Calculated properties

Within PBEsol with a finer k-mesh on r²SCAN+rVV10 geometries, a ferroelectric Pca2_1 Hf0.5Zr0.5O2(001) film sandwiched between N-terminated TiN(111) electrodes under short-circuit conditions (ordered-alloy film of 8 cation layers, rocksalt TiN strained to the film lattice, monodomain with sharp interfaces, P relative to cubic fluorite, 1/2 H added per outermost cation at the top interface, P directed toward the top electrode) (remark: not checked against measurements; an electrode reconstructed; an electrode reconstructed in the reference capacitor; includes any change in the interface's reconstruction) is found to have an energy change from the stoichiometric interface (relative to H2 at 0 K, uncorrected) of -0.72 eV per H added. Within PBEsol, the band of the Si-O stretch of OH bonded to Si (mixed with the wag of CH2 bonded to C and Ru; motion of the slab's own bonds; the higher in wavenumber of 2 such; one mode per cell) at the reacting site after the step O-H* + Ru(EtCp)(dmpd) → O-Ru(dmpd)* + EtCpH (dmpd = 2,4-dimethylpentadienyl) on low-cristobalite SiO2(101) (single-silanol coverage: 4.9 nm⁻²) (A_cell = 1.6 nm²) (remark: not checked against measurements; the product may have lower forms; rough, from few k-points) is found to have an infrared intensity (per cell, summed over both in-plane directions) of 110 km/mol. Within r2SCAN, In interstitial in a-TiB2 (relaxation started from the biggest holes in the network, averaged over sites) (remark: this method missed its lab check; a learned potential made the glass; an estimate, as the glass settled further at some sites; some hops end in hardly any well; the glass settled further at some sites; single hops understate the barrier to diffusion) is found to have a solution energy at the easiest hop's saddle (against bulk In) of 4.63 eV. Within r²SCAN+rVV10, wurtzite Zn0.67Mg0.33O with 8.33% Li on the cation sublattice compensated by V_O on 4.17% of O sites (zero external stress, random alloy modelled by one Zn28Mg16Li4O46 SQS) is found to have a mean bond length of Li of 1.891 Å. Cd at the Sn position in cassiterite (stannic oxide) (Q = 0, S = 1, pseudo-D2h symmetry) was studied in PBEsol on HSE06 geometries, where its net spin on all the Cd atoms equals 0.24 electrons, its net spin on all the O atoms equals 1.76 electrons and its net spin on all the Sn atoms equals -0.01 electrons. gaseous Si(OMe)2 (name: dimethoxosilicon) was studied in binary-encounter-Bethe (BEB) theory on G0W0 levels//ωB97X-D3(BJ) (remark: not checked against measurements), where its total electron-impact ionization cross section at 10 eV equals 0.114 Å², its total electron-impact ionization cross section at 12 eV equals 0.551 Å², its total electron-impact ionization cross section at 15 eV equals 1.80 Å², its total electron-impact ionization cross section at 20 eV equals 4.41 Å², its total electron-impact ionization cross section at 30 eV equals 8.39 Å² and its total electron-impact ionization cross section at 50 eV equals 11.8 Å². The reaction Cl* + H* → HCl(g) (recombinative desorption) at two bonded surface atoms (Ga-Cl and P-H) on GaP(110), otherwise clean (lateral cell size 1.25 nm²) was studied in r²SCAN+rVV10 (remark: this method missed its lab check on barriers), where its activation barrier equals 1.48 eV, its reverse barrier (from the adsorbed products) equals 0.26 eV and its overall barrier (largest rise from any state to a later one, desorption included) equals 1.59 eV. The ligand transfer Cl* + Sn(acac)2 → acac* + SnCl(acac), which hands acac to a top Zn atom (originally bonded to 4 Cl) on ZnCl2(100) (δ polymorph) (A = 1.82 nm² per surface cell) was studied in HSE06-D3(BJ)//r²SCAN+rVV10 (remark: not checked against measurements; the product has a lower form), where its reaction energy (from the separated reactants to the separated products) equals 0.33 eV. Within r2SCAN, an O atom (bonded to 1 In, 1 Ga and 2 Zn; 3.87 Å from the defect) at an O vacancy (charge +2; the missing O was bonded to 4 In; nearest metals In at 2.3 Å, In at 2.4 Å, In at 2.4 Å, Zn at 2.8 Å and In at 3.3 Å) in amorphous indium gallium zinc oxide with an atomic ratio of In:Ga:Zn = 1:1:2 (remark: such values missed their lab check; a learned potential made the glass; includes a lasting rearrangement of the glass) is found to have a quadrupole coupling C_Q of ¹⁷O of 3.03 MHz and a field-gradient asymmetry η of 0.49. An O atom (bonded to 3 Ga; 2.95 Å from the defect) at an O vacancy with one H 2.2 Å away (charge -1; as H on metal; the missing O was bonded to 2 Ga and 1 Zn; the metals nearest to the vacant site are Ga at 1.6 Å, Ga at 1.7 Å, Zn at 2.4 Å, Ga at 3.0 Å and Ga at 3.1 Å) in amorphous Ga-Zn-O with Ga:Zn = 5:1 was studied in LAK on r²SCAN geometries (remark: such values missed their lab check; a learned potential made the glass; metals trap two of the electrons), where its quadrupole coupling C_Q of ¹⁷O equals 4.12 MHz. Within r²SCAN ΔSCF, an O atom (neighbours Zn at 1.97 Å (which has 4 O), In at 2.07 Å (5 O), Zn at 2.08 Å (5 O)) in amorphous In-Zn oxide (In:Zn = 1:5) (defect-free, quenched sample 6) (remark: not checked against measurements; a learned potential made the glass) is found to have a core-level O 1s binding-energy shift (relative to its element's mean in the defect-free film) of -0.52 eV. A Ga atom (bonded to 4 O; 3.73 Å from the defect) at an O vacancy (charge +2; the missing O was bonded to 1 In and 2 Ga; nearest metals In at 2.4 Å, Ga at 2.9 Å, In at 3.3 Å, Ga at 3.4 Å and Ga at 3.5 Å) in amorphous In-Ga oxide (In:Ga = 1:1) was studied in r2SCAN (remark: not checked against measurements; a learned potential made the glass; includes a lasting rearrangement of the glass; without the cell's charged background, about 0.2 eV higher per unit of positive charge; with the core hole its sign may differ), where its initial-state Ga 1s binding-energy shift (relative to its element's mean in the defect-free film) equals -0.21 eV and its initial-state Ga 1s binding-energy shift (relative to the same atom without the defect) equals -0.10 eV. Within PBEsol ΔSCF on r²SCAN+rVV10 geometries, a surface Ru atom (bonded to 9 Ru, and to Zn of the adsorbate; 1.2 Å below the adsorbate-free surface's top heavy atom) beside reacted ZnEt2 (split into C2H5Zn (on Ru) and C2H5 (on Ru)) on Ru(0001)-(2×2) with 0.25 ML of O in hcp sites (coverage 0.57 × 10¹⁴ cm⁻²) (remark: its lab check passed, but had no case like this; other products may be lower) is found to have a core-level Ru 3d5/2 binding energy (from the Fermi level, calibrated to one measured line) of 279.49 eV and a core-level Ru 3d5/2 binding-energy shift (relative to the substrate's own line) of -0.50 eV. Within rev-vdW-DF2, Nb in place of one Rh atom 5.2 Å below the Rh(110) surface is found to have a height of Nb above the clean surface's top atoms of -5.24 Å, a displacement of Nb from the lattice site of 0.01 Å, a distance from Nb to the nearest Rh of 2.67 Å, a Bader charge of Nb of 1.40 e and a largest displacement of a host atom of 0.07 Å. Within rev-vdW-DF2, the band of the C-C stretch of CH3 bonded to C (mixed with the N-C stretch of CH2 bonded to C and N; the lower in wavenumber of 2 such; 2 modes per cell) at the reacting site after the step N-H* + Hf(NEtMe)4 → N-Hf(NEtMe)3* + HNEtMe on Si(100)-2×1 saturated with one NH2 and one H per dimer (NH2 groups aligned on one side of the row) (A_cell = 1.2 nm²) (remark: the product may have lower forms) is found to have a harmonic wavenumber (intensity-weighted mean) of 862 cm-1. Within r²SCAN+rVV10, a single Ge adatom on the Zr(0001) surface (remark: not checked against measurements; the slab's magnetism may be an artefact) is found to have an adsorption energy from the free atom (negative if bound) of -4.859 eV. Within ωB97M-V/SMD//B3LYP-D4, the fifth transition state in the aqueous oxidation of the In-P bond of In(OH)2(H2O)-PH2 (a cluster model of InP) by H2O2 (3 further explicit waters, etchant at 1 mol/L, multistep oxidation; at this point: In-P breaks) is found to have a In-P Wiberg bond order (bond to the leaving group) of 0.18, an intrinsic atomic orbital charge on the central In of 1.53 e and an intrinsic atomic orbital charge on the leaving P of 0.59 e. Within r2SCAN, a free-standing 1.82 nm thick (111) film of Nb [Im-3m] (19 atomic layers) (remark: this method missed its lab check on elements' work functions; magnetic here, unlike the bulk, perhaps spuriously) is found to have a work function of 3.80 eV. An O atom (of a hydroxyl; neighbours Ga at 2.02 Å (which has 5 O), In at 2.17 Å (6 O), In at 2.21 Å (6 O); H at 0.994 Å; 0.99 Å from the defect) at interstitial H (charge +1; as a hydroxyl; nearest metals Ga at 2.4 Å, Ga at 2.6 Å, Ga at 2.6 Å, In at 2.6 Å and In at 2.9 Å) in amorphous In-Ga-Zn oxide (In:Ga:Zn = 3:2:1) (1 eV broadening, energy scale calibrated to ZnO's measured peak) was studied in r²SCAN with a full core hole (remark: such values missed their lab check; a learned potential made the glass), where its onset of the O K-edge absorption (where the cross-section reaches 0.25 Mb) equals 533.79 eV, its centroid of the O K-edge absorption (over 528 to 548 eV) equals 539.97 eV, its peak energy of the O K-edge absorption (1st of 3 peaks) equals 535.6 eV, its peak energy of the O K-edge absorption (2nd of 3 peaks) equals 537.9 eV and its peak energy of the O K-edge absorption (3rd of 3 peaks) equals 539.9 eV. The Mg–Al complex (Mg(Ti)–Al(Ti)) in rutile titania [P42/mnm] (charge 0, spin 1/2, about C1 symmetry, nucleus: O with 3 Ti at 1.92 to 2.03 Å, 2.98 Å from the atom with the most spin) was studied in r²SCAN on HSE06 geometries (remark: a lower, rearranged state exists; in a test radical the isotropic part was over 25% off the all-electron value), where its isotropic ¹⁷O hyperfine coupling a equals -6.92 MHz and its axial ¹⁷O hyperfine coupling b (A∥ = a + 2b) equals -7.33 MHz. Within r2SCAN, a free-standing (112) slab, 0.68 nm thick, of NbAs (niobium monoarsenide) [I41md] (6 atomic layers thick, inequivalent surfaces, Nb-terminated top covered by an ordered nitrogen overlayer at 3.2 atoms nm⁻²) (remark: magnetic here, unlike the bulk, perhaps spuriously; functionals differ widely on its moments) is found to have a largest atomic magnetic moment of 0.63 μB, a lowest atomic magnetic moment (negative if opposed to the largest) of -0.13 μB and a net sum of the atomic magnetic moments (per 13-atom cell) of 0.88 μB. The band of the twist of NH2 bonded to two Hf (one mode per cell) at the reacting site after the step N-H* + MoO2Cl2 → N-MoO2Cl* + HCl on monoclinic HfO2(001) after amination, bearing bridging NH2 at 3.8 nm⁻² and bridging OH at 3.8 nm⁻² (A_cell = 1.1 nm²) was studied in r²SCAN+rVV10 (remark: the product may have lower forms), where its share of the named motion in the band equals 75 %. Within binary-encounter-Bethe (BEB) theory on G0W0 levels//ωB97X-D3(BJ), gaseous ZrCl4(NHMe2) (name: tetrachloro(dimethylamine)zirconium) (remark: not checked against measurements) is found to have a total electron-impact ionization cross section at 100 eV of 25.5 Å², a total electron-impact ionization cross section at 200 eV of 19.9 Å², a total electron-impact ionization cross section at 500 eV of 11.5 Å² and a total electron-impact ionization cross section at 1000 eV of 6.90 Å². A Zr atom (bonded to 6 O at 2.05 to 2.26 Å and 1 F at 2.25 Å; bonded to the added F; 3.0 Å into the orthorhombic Hf0.5Zr0.5O2 from the electrode's outer plane that the polarization points away from) at interstitial F (2.1 Å into the orthorhombic Hf0.5Zr0.5O2 from the electrode's outer plane that the polarization points away from) in a stack of orthorhombic Hf0.5Zr0.5O2 between TiN(111) electrodes with 5.6 more O per nm² was studied in LAK ΔSCF on r²SCAN geometries (remark: atoms' shifts narrowly missed their lab check; one small model of the interface; the oxide has a head-to-head domain wall; a final state screened by an electron from the metal, up to 1 eV under the poorly screened one; the oxide's binding energies are probably too high), where its difference of the Zr 3d binding energy from that of gaseous ZrF4 (the solid's counted from the Fermi level, and the gas's from the vacuum level) equals -9.00 eV. a free-standing (001) slab of antipolar orthorhombic (Pbca) Hf0.5Zr0.5O2 with 6 cation layers (indexed on a 10.0 × 5.2 × 5.1 Å cell, Hf and Zr in alternate planes, bare, 2 La for Hf and 1 O vacancy per 53 Å² cell, dopants in the outermost cation layer) was studied in one-shot HSE06 on r²SCAN+rVV10 orbitals and geometries (remark: not checked against measurements; the k-mesh can miss a band edge), where its ionisation energy (face near the dopants) equals 6.44 eV, its ionisation energy (far face) equals 7.83 eV, its electron affinity (face near the dopants) equals 1.90 eV, its electron affinity (far face) equals 3.30 eV and its computed band gap (counting any surface states) equals 4.5 eV. Within r2SCAN, a Zn atom (bonded to 4 O; 3.77 Å from the defect) at an O vacancy with one H 2.7 Å away (charge -1; as H on metal; the missing O was bonded to 1 In and 2 Zn; the metals nearest to the vacant site are Zn at 1.2 Å, Zn at 1.8 Å, In at 2.3 Å, Ga at 2.9 Å and Ga at 2.9 Å) in amorphous InGaZnO4 (remark: such values missed their lab check; a learned potential made the glass; metals trap two of the electrons, and in HSE06 such forms are almost never as stable as charge +1; the sign means little, as η is near 1) is found to have a quadrupole coupling C_Q of ⁶⁷Zn of -24.8 MHz and a field-gradient asymmetry η of 0.92. A P antisite on the In site in zinc-blende indium(III) phosphide [F-43m] (charge +1, spin 1/2, about C3v symmetry, nucleus: P with 1 P at 2.28 Å and 3 In at 2.62 to 2.66 Å, 3.98 Å from the atom with the most spin, mean of 3 alike) was studied in PBEsol on HSE06 geometries (remark: its structure isn't quite that of the measured centre), where its net spin on the atom (in its Voronoi cell) equals 0.074 electrons. Within RPBE//rev-vdW-DF2, the reaction cyclo[CH2CH2CH2CHCH]* → cyclo[CH2CH2CHCHCH]* + H* on Ni/Si-terminated NiSi(010) (axes b < a < c) (remark: not checked against measurements) is found to have a reaction energy (each species adsorbed separately) of 0.40 eV. a single Ge atom adsorbed on clean GaN(10-10) was studied in rev-vdW-DF2 (remark: not checked against measurements; the adatom is metastable, as it's lower once it enters or rearranges the surface), where its adsorption energy from the free atom (negative if bound) equals -3.102 eV. Within r2SCAN, Ag at the Zr position in m-zirconium oxide (net spin moment: 1 μB for charge +2, 0 μB for charge +1, metastable defect configuration for charge +1) (remark: the same atoms are lower as another defect; one charge would lose its carrier to a band; the host also self-traps holes; from an extrapolated curve; such barriers missed their lab check, and real ones can be far lower) is found to have a classical capture barrier from the configuration-coordinate curves (hole capture at charge +1) of 0.33 eV and a Marcus capture barrier (hole capture at charge +1) of 0.34 eV. Within r²SCAN+rVV10 on r²SCAN geometries, the recoil ejection of AlCl from the surface of chlorinated α-Al2O3(0001), with 5.1 terminal Cl and 5.1 bridging OH per nm² (kick along the outward normal to the group fragment of 1 Al and 1 Cl as a whole, which has 3 Al-O bonds to the surface and whose Al lies 2.09 Å below the highest atom, 1.37 nm² cell at 0 K) (remark: not checked against measurements) is found to have a frozen-atom removal energy (to take neutral fragment of 1 Al and 1 Cl far away with every atom frozen) of 11.25 eV. Within LDA, SrZrO3 (perovskite, 8 f.u.) with 1 N-for-O and 1 F-for-O substitutions (zero-stress geometry in P1, lowest-energy atomic arrangement found, axes chosen so that a_pc ≤ b_pc ≤ c_pc) (remark: not checked against measurements) is found to have a lattice constant a of 4.043 Å, a lattice constant b of 4.053 Å, a lattice constant c of 4.092 Å, a volume per formula unit of 67.04 Å³, a mean bond angle at the anions that join octahedra of 153.8 degrees and a largest deviation of a cell angle from 90° of 0.6 degrees.